Computed values

r2SCAN+rVV10//rev-vdW-DF2 predicts that the reaction 1/3 IrAl(s) + Al(CH3)2Cl(g) → 1/3 AlCl3(s) + 1/3 IrAl3(s) + 1/2 C(s) + 3/2 CH4(g) (remark: this method missed its lab check, putting depositions too far uphill) has a ΔE_rxn (electronic) of -1.44 eV, a ΔG at 200 °C with each gas at 1 bar of -1.29 eV, a ΔG at 300 °C with each gas at 1 bar of -1.27 eV and a ΔG at 400 °C with each gas at 1 bar of -1.24 eV.
rev-vdW-DF2 predicts that Rh(acac) adsorbed on Rh(211) (acac: acetylacetonate) has a nearest-neighbour distance from adsorbate Rh to surface Rh of 2.54 Å, a shortest C–Rh bond length between adsorbate and surface of 2.15 Å, a shortest O–Rh bond length between adsorbate and surface of 2.18 Å, a longest C-C bond length in the adsorbate of 1.51 Å, a longest intra-adsorbate Rh-O bond length of 2.17 Å and a longest intra-adsorbate C-O bond length of 1.36 Å.
r²SCAN predicts that an O atom (neighbours Ga at 1.80 Å (which has 4 O), Ga at 1.82 Å (4 O), Ga at 2.34 Å (4 O); 3.01 Å from the defect) at an O vacancy (charge 0; the missing O was bonded to 3 Ga; nearest metals Ga at 1.1 Å, Ga at 1.7 Å, Ga at 2.6 Å, Ga at 3.1 Å and Ga at 3.5 Å) in amorphous Ga2O3 (remark: such values missed their lab check; a learned potential made the glass) has a C_Q(¹⁷O) of 5.57 MHz and an asymmetry ηQ of the quadrupole coupling tensor of 0.72.
rev-vdW-DF2 with HSE06 band edges predicts that interstitial Zn in 4H-SiC (P63mc) (with the pure elements as reservoirs) (remark: a lower state may be missing; not checked against measurements) has a defect formation energy at mid-gap of 6.62 eV and a lowest-formation-energy charge state at midgap of 2 e.
HSE06 on r2SCAN+rVV10 geometries gives a free-standing (010) slab of monoclinic (P21/c) Hf0.5Zr0.5O2 with 6 cation layers (alternating Hf and Zr planes, bare surfaces) (remark: not checked against measurements; the k-mesh can miss a band edge) an E_vac − E_VBM averaged over both surfaces of 9.01 eV, an electron affinity averaged over both surfaces of 3.77 eV and a calculated band gap (counting any surface states) of 5.24 eV.
LAK on r2SCAN geometries predicts that an O atom (bonded to 2 Ga and 1 Zn; 3.36 Å from the defect) at interstitial H (charge +1; as a hydroxyl; nearest metals Zn at 2.5 Å, In at 2.5 Å, Zn at 2.7 Å, In at 2.8 Å and Ga at 3.5 Å) in amorphous oxide with a metal composition of In:Ga:Zn = 3:1:2 (remark: such values missed their lab check; a learned potential made the glass; includes a lasting rearrangement of the glass) has a C_Q(¹⁷O) of 2.78 MHz.
r2SCAN ΔSCF on r2SCAN+rVV10 geometries predicts that an O atom (bonded to H and C, and to Ir of the surface; donating an H bond to O) of intact adsorbed acetylacetone (enol) on adsorbate-free Ir (111) facet (adsorbate coverage of 0.98 per nm²) (remark: not checked against measurements) has a core-level O 1s binding-energy shift (relative to O bonded to H and C in gaseous Hacac, after adding the adsorbate-free surface's work function) of -1.06 eV, an initial-state part of the O 1s shift (relative to O bonded to H and C in gaseous Hacac, after adding the adsorbate-free surface's work function) of 1.85 eV and a final-state (screening) part of the O 1s shift (relative to O bonded to H and C in gaseous Hacac, after adding the adsorbate-free surface's work function) of -2.91 eV.
PBEsol gives Al-doped rutile TiO2 with 2 Al replacing Ti and 1 O vacancy per 8 formula units ((001) film, biaxial strain ε = 0%, minimum-energy configuration among those sampled, Cm space group, ideal rutile coordinates with a ≤ b) (remark: the same calculation in PBEsol on the r2SCAN+rVV10 structure missed its lab check) an a-axis high-frequency permittivity ε∞ of 5.51, an ε∞ along b of 5.51 and a clamped-ion dielectric constant in the c direction of 6.46.
r2SCAN+rVV10 gives a surface Mo atom (bonded to H and 10 Mo, and to S of the adsorbate; 0.1 Å above the adsorbate-free surface's top heavy atom) beside reacted BuSH (split into C4H9S (on Mo) and H (on Mo)) on adsorbate-free Mo (110) facet (adsorbate coverage of 0.89 per nm²) (remark: other products may be lower) a molybdenum–hydrogen bond length of 1.91 Å, a lower end of the Mo–Mo bond-length range of 2.71 Å, a longest Mo–Mo bond of 3.16 Å and a r(Mo_surf–S_ads) of 2.47 Å.
r²SCAN predicts that an O atom (bonded to 1 In, 2 Ga and 1 Zn at 1.87 to 2.22 Å) in amorphous phase of InGaZnO4 (270 K/ps quench) (defect-free, melt-quenched sample 5) (remark: such values missed their lab check; a learned potential made the glass) has a C_Q(¹⁷O) of 4.02 MHz and an asymmetry ηQ of the quadrupole coupling tensor of 0.79.
TASK on r2SCAN geometries predicts that Cl-doped β-Ga2O3 (C2/m, 1.67% of O sites substituted, 9.5×10²⁰ cm⁻³) (periodic array of neutral dopants, site beside 3 Ga (1 of them tetrahedral), at the undoped r2SCAN lattice, no spin-orbit coupling) (remark: not checked against measurements) has a Fermi level position with respect to the conduction band edge (EF − Ec) of 0.966 eV.
RPBE//rev-vdW-DF2 predicts that CH2CC adsorbed on δ-Ni2Si(100) (b < a < c setting) with Ni termination (remark: the same calculation in rev-vdW-DF2 missed its lab check) has a ΔEf [CH4(g)/H2(g) reference] of 5.26 eV.
PBEsol gives SrZrO3 (perovskite) ((110)-oriented film under +2% biaxial strain, Pnma phase, pseudocubic axes with a ≤ b, single domain, constant strain, T = 0 K) (remark: not checked against measurements) a mean static dielectric constant ε0 of 46.0, a static relative permittivity along the film normal of 36.6, an εa(0) of 38.0, a total (electronic + ionic) dielectric constant along b of 38.0 and a static dielectric tensor component εcc of 61.9.
DD-RSH-CAM gives interstitial Si in 3R-moly disulfide (R3m) (remark: a further charge may be stable; a lower state may be missing; this method missed its lab check) a most positive stable charge state of 2 e and a lowest stable defect charge state of 0.00 e.
r2SCAN+rVV10 gives the etch step *NH + HBr(g) → Br (on 1 Al) + *NH-H (HBr splitting its H-Br bond; once the site has reacted with 1 HBr) on clean AlN(10-10) surface (supercell cross-section 0.93 nm²) a ZPE correction to the activation energy from the adsorbed state of -0.07 eV, a ΔE_ZPE of the transition state vs. separated reactants of -0.02 eV, a zero-point contribution to the adsorption energy of the reactant of 0.04 eV and a ZPE(product) − ZPE(separated reactants) of 0.16 eV.
r2SCAN + Boltzmann transport with a constant relaxation time predicts that beta-tantalum hemihydride (C222) (r2SCAN-optimized geometry with lattice parameters a < b < c) (remark: this method missed its lab check on Hall coefficients for a constant mean free path) has an ordinary RH at 295 K (H ∥ a, low-field limit, negative if electron-like) of 1.44 ×10⁻¹⁰ m³/C, a low-field ordinary Hall constant at 295 K for a field applied along the b direction (positive if hole-like) of 1.01 ×10⁻¹⁰ m³/C, an ordinary Hall resistivity per unit field ρH/B at 295 K for weak B along c (negative for electron-like conduction) of 0.378 ×10⁻¹⁰ m³/C and a direction-averaged ordinary low-field Hall coefficient RH at 295 K (negative for electrons) of 0.944 ×10⁻¹⁰ m³/C.